4H-carborundum (P6₃mc), rhodium-on-silicon substitution, 4H polytype, Si(h) site, q = +1, no phonon-carrier scattering, directionally averaged / r2SCAN + T-matrix and Boltzmann transport (remark: this method missed its lab check on dopants that give free carriers; the defect's scattering is probably a little low; rough, as it's largely extrapolated to long waves) / lattice thermal conductivity at 300 K (1e21 defects/cm³) 62.6 W/(m K)
diamond (carbon), silicon interstitial, -1 charge state with 1 unpaired e⁻, excluding scattering by free carriers / r2SCAN + T-matrix and Boltzmann transport (remark: this method missed its lab check on dopants that give free carriers; leaves out scattering by the defect's spin or reorientation; rough, as it's largely extrapolated to long waves) / lattice thermal conductivity at 300 K (1e21 defects/cm³) 190 W/(m K)
cubic boron nitride, carbon-on-boron substitution, charge state q = 0, spin S = 1/2, defect density 1×10²⁰ cm⁻³ / HSE06 (partly with r2SCAN force constants) + T-matrix and Boltzmann transport (remark: the same calculation in r2SCAN missed its lab check; leaves out scattering by the defect's spin or reorientation) / lattice thermal conductivity at 300 K (free paths limited by boundaries to 20 nm) 62.7 W/(m K) / lattice thermal conductivity at 300 K (free paths limited by boundaries to 100 nm) 176 W/(m K) / lattice thermal conductivity at 300 K (free paths limited by boundaries to 1000 nm) 393 W/(m K)
wurtzite AlN (P63mc), P on N's site, neutral, 1e20 defects/cm³, averaged over directions / HSE06 (partly with r2SCAN force constants) + T-matrix and Boltzmann transport (remark: the same calculation in r2SCAN missed its lab check) / lattice thermal conductivity at 300 K (free paths limited by boundaries to 20 nm) 29.4 W/(m K) / lattice thermal conductivity at 300 K (free paths limited by boundaries to 100 nm) 62.6 W/(m K) / lattice thermal conductivity at 300 K (free paths limited by boundaries to 1000 nm) 111 W/(m K)
zinc-blende InAs (F-43m), H on As's site, charge +2, H relaxed off the site, like an interstitial beside a vacancy, no free-carrier scattering, 1e20 defects/cm³ / r2SCAN + T-matrix and Boltzmann transport (remark: this method missed its lab check on dopants that give free carriers; the defect's scattering is probably a little low; the host's gap nearly or wholly closes in this functional) / lattice thermal conductivity at 300 K (with only the defect's force-constant change) 8.05 W/(m K)
IGZO (ZnInGaO₄) (R3m), oxygen vacancies, ordered configuration, O site (1 Ga, 3 In neighbors), charge state q = 0, n_def = 1 × 10²⁰ cm⁻³ / PBEsol (partly with r2SCAN force constants) + T-matrix and Boltzmann transport (remark: the same calculation in r2SCAN missed its lab check; the real, disordered material conducts heat much less well; a lower structure may have been missed; this charge state may not be the stable one) / lattice thermal conductivity at 300 K (perpendicular to c) 17.4 W/(m K) / lattice thermal conductivity at 300 K (along c) 13.4 W/(m K)
alpha-Ga2O3 (R-3c), C on Ga's site, charge +1, C relaxed off the site, no free-carrier scattering, averaged over directions / PBEsol (partly with r2SCAN force constants) + T-matrix and Boltzmann transport (remark: the same calculation in r2SCAN missed its lab check on dopants that give free carriers; the defect's scattering is probably a little low) / lattice thermal conductivity at 300 K (1e17 defects/cm³) 15.2 W/(m K) / lattice thermal conductivity at 300 K (1e18 defects/cm³) 15.2 W/(m K) / lattice thermal conductivity at 300 K (1e19 defects/cm³) 14.8 W/(m K) / lattice thermal conductivity at 300 K (1e20 defects/cm³) 12.3 W/(m K) / lattice thermal conductivity at 300 K (1e21 defects/cm³) 6.49 W/(m K)